| formula | space group | case | functional | remark | result |
|---|---|---|---|---|---|
| 4H-SiC | P63mc | Sc on Si's site next to Sc on Si's site, on the quasi-cubic site of Si and the quasi-cubic site of Si, net spin 0 μB at charge 0 and 1 μB at charge -1, in a metastable form at charge -1 | r²SCAN | the spin is unsure; may be a broken-symmetry spin state; this method missed its lab check | transition level above valence band (0/-1) 0.23 eV; transition level below conduction band (0/-1) 2.38 eV |
| rutile O2Ti | P42/mnm | Cr dopant on a Ti site, net magnetization 0 μB (q = +2), 1 μB (q = +1) | r²SCAN | depends on the cell's size; the host itself traps this carrier about as well; this method missed its lab check | transition level above valence band (+2/+1) 0.29 eV; transition level below conduction band (+2/+1) 1.93 eV |
| 2H-MoTe2 | P63/mmc | Cd on Mo's site | r2SCAN+rVV10 with HSE06 band edges | a charge may not be stable | transition level above valence band (+1/0) 0.33 eV; transition level below conduction band (+1/0) 0.86 eV; transition level above valence band (-1/-2) 0.96 eV; transition level below conduction band (-1/-2) 0.23 eV |
| wurtzite BeO | P63mc | B dopant on a Be site, spin state with total moment 0 μB for defect charge -3 and 1 μB for defect charge -4, metastable form of the defect at charge -4 | r²SCAN | the same atoms are lower as another defect; an unsure charge correction; this method missed its lab check | transition level above valence band (-3/-4) 8.42 eV; transition level below conduction band (-3/-4) 0.14 eV |
| Ga7AlAs8 | F-43m | interstitial Na, an ordered alloy | r2SCAN with HSE06 band edges + a hydrogenic model with r2SCAN's band mass | a lower state may be missing; spin-orbit coupling matters here, and is left out | transition level above valence band (+1/0) 1.48 eV; transition level below conduction band (+1/0) 0.01 eV |
| Ni_ad on free-standing puckered single-layer GeS | - | - | rev-vdW-DF2 | an unsure charge correction; such values missed their lab check | transition level above valence band (-1/-2) 1.62 eV; transition level below conduction band (-1/-2) 0.03 eV; transition level relative to the vacuum level (-1/-2) -3.53 eV |
| GaAlSb2 | P-4m2 | B on Sb's site, an ordered alloy | HSE06 + a hydrogenic model with r2SCAN's band mass | spin-orbit coupling matters here, and is left out | transition level above valence band (0/-1) 0.02 eV; transition level below conduction band (0/-1) 1.07 eV; transition level above valence band (-1/-2) 0.09 eV; transition level below conduction band (-1/-2) 1.01 eV |
| monoclinic Ga2O3 | - | vanadium dopant on a Ga site, minimum-energy configuration at every charge state | r²SCAN | not checked against measurements | transition level above valence band (+1/0) 1.88 eV; pressure coefficient of the transition level's height above the valence band (+1/0) 15 meV/GPa; pressure coefficient of the transition level's depth below the conduction band (+1/0) 30 meV/GPa |
| MgO | Fm-3m | Os dopant on a Mg site, net magnetization 2 μB (q = +2), 1 μB (q = +1) | DD-r2SCAN | - | transition level above valence band (+2/+1) 3.53 eV; transition level below conduction band (+2/+1) 5.09 eV |
| wurtzite GaN | P63mc | pair made of a Si dopant on a Ga site and a Ga-site vacancy, minimum-energy configuration at every charge state | r²SCAN | the spin is unsure; not checked against measurements | transition level above valence band (0/-1) 1.03 eV; pressure coefficient of the transition level's height above the valence band (0/-1) 0 meV/GPa; pressure coefficient of the transition level's depth below the conduction band (0/-1) 36 meV/GPa |
| monoclinic HfO2 | P21/c | N on O's site next to Ta on Hf's site, on the O site with 3 Hf neighbours at a mean 2.08 Å, net spin 0 μB at charge +2 and 1 μB at charge +1 | DD-r2SCAN | one charge is never the lowest (negative U) | transition level above valence band (+2/+1) 1.67 eV; transition level below conduction band (+2/+1) 4.91 eV |
| alpha-Al2O3 | - | interstitial W, net magnetization 1 μB (q = +1), 0 μB (q = 0) | r²SCAN | this method missed its lab check | transition level above valence band (+1/0) 5.45 eV; transition level below conduction band (+1/0) 1.70 eV |
| 2H-AlN | - | pair made of a Be dopant on an Al site and a N-site vacancy, net magnetization 0 μB (q = +2), 1 μB (q = +1) | HSE | - | transition level above valence band (+2/+1) 1.59 eV; transition level below conduction band (+2/+1) 4.00 eV |
| aluminum adatom on free-standing single-layer 1T-SnS2 | - | - | r2SCAN+rVV10 | a shallow level, mostly set by the cell's size; depends on the cell's size; the adatom has sunk in, nearly as a split interstitial; the same atoms are lower as another defect; such values missed their lab check | transition level above valence band (+1/0) 1.53 eV; transition level below conduction band (+1/0) 0.42 eV; transition level relative to the vacuum level (+1/0) -5.58 eV |
| Si-I | - | pair made of substitutional Au and substitutional Te, minimum-energy configuration at every charge state | r²SCAN | the spin is unsure | transition level above valence band (+1/0) 0.29 eV; pressure coefficient of the transition level's height above the valence band (+1/0) 1 meV/GPa; pressure coefficient of the transition level's depth below the conduction band (+1/0) -19 meV/GPa |
| an adatom of In on free-standing monolayer 1T-PtSe2 | - | - | dielectric-dependent range-separated hybrid r2SCAN | a charge is only barely stable; such values missed their lab check | transition level above valence band (0/-1) 2.37 eV; transition level below conduction band (0/-1) 0.10 eV; transition level relative to the vacuum level (0/-1) -4.07 eV |